First-principles data

At the r2SCAN+rVV10 shifted to the HSE06 gap level, Tl2MgCl3F [Immm, #71] shows a refractive index in the long-wavelength limit of 2.01, an ε_inf of 4.05, a refractive index n (λ = 589 nm) of 2.08, a Δn (long-wavelength limit) of 0.052, a birefringence Δn at 589 nm of 0.064 and a Vd of 19.

According to r2SCAN shifted to the HSE06 gap, Ba4HfN4 [P-1, #2] has a refractive index in the long-wavelength limit of 2.52, an ε_inf of 6.37, a refractive index n (λ = 589 nm) of 2.84, a Δn (long-wavelength limit) of 0.139, a birefringence Δn at 589 nm of 0.303 and a photon energy at which the direct absorption coefficient reaches 1 μm⁻¹ of 2.07 eV.

At the r2SCAN shifted to the HSE06 gap+SOC level, Sr6BiAl(BO3)6 [R-3, #148] shows a refractive index in the long-wavelength limit of 1.75, an ε_inf of 3.06, a refractive index n (λ = 589 nm) of 1.78, a Δn (long-wavelength limit) of 0.035, a birefringence Δn at 589 nm of 0.038 and a Vd of 37.

At the r2SCAN+rVV10 shifted to the HSE06 gap level, Cs2CuNbS4 [Fddd, #70] shows a refractive index in the long-wavelength limit of 2.15, an ε_inf of 4.61, a refractive index n (λ = 589 nm) of 2.27, a Δn (long-wavelength limit) of 0.212, a birefringence Δn at 589 nm of 0.266 and a Vd of 12.

According to r2SCAN+U shifted to the HSE06 gap, Cs2RbUCl6 [Pmmn, #59] has a refractive index in the long-wavelength limit of 1.61, an ε_inf of 2.58, a refractive index n (λ = 589 nm) of 1.64, a Δn (long-wavelength limit) of 0.005, a birefringence Δn at 589 nm of 0.006 and a photon energy at which the direct absorption coefficient reaches 1 μm⁻¹ of 2.96 eV.

According to r2SCAN+U+rVV10 shifted to the HSE06 gap, Rb2LiTiBr6 [C2/m, #12] has a refractive index in the long-wavelength limit of 1.84, an ε_inf of 3.40, a refractive index n (λ = 589 nm) of 1.90, a Δn (long-wavelength limit) of 0.032, a birefringence Δn at 589 nm of 0.046 and a photon energy at which the direct absorption coefficient reaches 1 μm⁻¹ of 2.67 eV.

At the r2SCAN+U shifted to the HSE06 gap level, CaU(PO4)2 [Pnma, #62] shows a refractive index in the long-wavelength limit of 1.76, an ε_inf of 3.10, a refractive index n (λ = 589 nm) of 1.78, a Δn (long-wavelength limit) of 0.070, a birefringence Δn at 589 nm of 0.073 and a Vd of 48.

According to r2SCAN+rVV10 shifted to the HSE06 gap, C9H15NO8 [P21, #4] has a refractive index in the long-wavelength limit of 1.64, an ε_inf of 2.69, a refractive index n (λ = 589 nm) of 1.67, a Δn (long-wavelength limit) of 0.036, a birefringence Δn at 589 nm of 0.057 and a Vd of 31.

According to r2SCAN+rVV10 shifted to the HSE06 gap, CdB3O3(OH)5·H2O [P-1, #2] has a refractive index in the long-wavelength limit of 1.58, an ε_inf of 2.51, a refractive index n (λ = 589 nm) of 1.59, a Δn (long-wavelength limit) of 0.051, a birefringence Δn at 589 nm of 0.051 and a Vd of 81.

According to r2SCAN+rVV10 shifted to the HSE06 gap, Ag4IBrCl2 [I-4, #82] has a refractive index in the long-wavelength limit of 1.98, an ε_inf of 3.94, a refractive index n (λ = 589 nm) of 2.08, a Δn (long-wavelength limit) of 0.027, a birefringence Δn at 589 nm of 0.027 and a photon energy at which the direct absorption coefficient reaches 1 μm⁻¹ of 2.52 eV.

At the r2SCAN+U+rVV10 shifted to the HSE06 gap level, Fe2(TeO3)Cl2 [P21/m, #11] shows a refractive index in the long-wavelength limit of 2.02, an ε_inf of 4.08, a refractive index n (λ = 589 nm) of 2.08, a Δn (long-wavelength limit) of 0.140, a birefringence Δn at 589 nm of 0.163 and a Vd of 22.

According to r2SCAN shifted to the HSE06 gap, AgSeO4 [P-1, #2] has a refractive index in the long-wavelength limit of 2.19, an ε_inf of 4.79, a refractive index n (λ = 589 nm) of 3.48, a Δn (long-wavelength limit) of 0.748, a birefringence Δn at 589 nm of 3.250 and a photon energy at which the direct absorption coefficient reaches 1 μm⁻¹ of 2.11 eV.